monoclinic HfO$_2$, zirconium-on-hafnium substitution paired with nitrogen in an interstitial position, charge state -1, 3-fold coordinated O site, C1 symmetry / RPBE at r²SCAN's lattice / bond length N-O (at the defect) 1.515 Å